[r²SCAN+U] poitevinite (CuSO4·H2O): ΔE_hull = 0.0 meV/atom, volumetric mass density = 3.35 g cm⁻³